Task: estimate the LDA result for 1T-FeCl₂.
Answer: density of states within about 0.2 eV of the Fermi energy 0.828 states/eV per atom, average band velocity magnitude at EF 1.381 10⁵ m/s, spin polarisation near the Fermi level -100 % and largest on-site spin moment 3.387 Bohr magnetons
As measured, FeCl2 (hexagonal, R-3m) has an ordered moment of 4.4 μB (for Fe, neutron diffraction).

Q: What does WC give for a (100) film of Zr₂Zn (approx. thickness 8 Å, Au instead of the outermost Zn)?
A: The density of states within about 0.2 eV of the Fermi energy is 1.162 states/eV per atom.